Calculated properties

| Formula | Symmetry | Case | Functional | Remark | Result |
|---|---|---|---|---|---|
| monoclinic HfO2 | P21/c | Si on Hf's site next to interstitial H, charge -1, C1 symmetry, local vibrational mode: the highest of 6, mainly a stretch of Si-H | DFT-r2SCAN | - | harmonic vibrational frequency 2738 cm-1; harmonic frequency with the defect's H replaced by D 1969 cm-1; ω_harm (defect ²⁸Si → ³⁰Si) 2735 cm-1 |
| amorphous SiO2 surface model (OH coverage = 4.1 nm⁻²) | - | band of the O-H stretch of hydrogen-bonded OH bonded to Mo and Si (one mode per cell) at the reacting site before the step O-H* + O-MoCl4* → (O)2MoCl3* + HCl (earlier: MoCl5 binds at O-H and loses Cl as HCl), 1.5 nm² cell | DFT-PBEsol | such values missed their lab check in r2SCAN+rVV10; one small patch, and a learned potential made the glass | harmonic frequency 2927 cm-1 |
| β-Si3N4 | - | complex formed by a Si-on-N antisite and a Ti-on-Si substitution, charge +3, Cs symmetry, local vibrational mode: the highest of 4, mainly a stretch of N-Si | PBEsol at r2SCAN's lattice | may lie within the host's longitudinal optical band | harmonic vibrational frequency 1128 cm-1 |
| gaseous GeOCl2⁻ | - | doublet, anion of: dichlorooxogermanium | ωB97X-D3(BJ) | - | ω_1 (harmonic, 6 modes in ascending order) 128 cm-1; ω_2 (harmonic, 6 modes in ascending order) 185 cm-1; ω_3 (harmonic, 6 modes in ascending order) 198 cm-1; ω_4 (harmonic, 6 modes in ascending order) 319 cm-1; ω_5 (harmonic, 6 modes in ascending order) 327 cm-1; ω_6 (harmonic, 6 modes in ascending order) 863 cm-1 |
| otherwise H-covered Si(110) | - | band of the bend of SiH bonded to three Si (2 modes per cell) at the reacting site after the step SiH3* → SiH* + H2(g) (at two bonded surface atoms (Si-SiH3 and Si-H)), 1.3 nm² cell | DFT-PBEsol | the product may have lower forms | intensity-weighted mean harmonic frequency 585 cm-1 |
| amorphous InGaZnO4 surface model (OH coverage = 6.9 nm⁻²) | - | band of the O-H stretch of weakly hydrogen-bonded OH bonded to Ga (one mode per cell), 1.2 nm² cell | rev-vdW-DF2 | such values missed their lab check in r2SCAN+rVV10; one small patch, and a learned potential made the glass | harmonic frequency 3665 cm-1 |
| alpha-GaN | - | complex formed by a P-on-N substitution and H at an interstitial site, charge -1, Cs symmetry, local vibrational mode: the highest of 3, mainly a stretch of Ga-H | RPBE at r2SCAN's lattice | - | harmonic vibrational frequency 1735 cm-1 |
| hydroxylated alpha-Al2O3 (0001) carrying 15.3 × 10¹⁴ bridging OH/cm² | - | gain peak (mostly the O-H stretch of hydrogen-bonded OH bonded to two Al; the higher in wavenumber of 2 such) in the infrared difference spectrum (after less before, reacting groups only, field normal to the surface, 20 cm-1 line width) of the step O-H* + O-MoF5* → (O)2MoF4* + HF (earlier: MoF6 binds at O-H and loses F as HF), 1.4 nm² cell | r2SCAN+rVV10 | such values missed their lab check in r2SCAN+rVV10; the product may have lower forms | harmonic frequency 3662 cm-1 |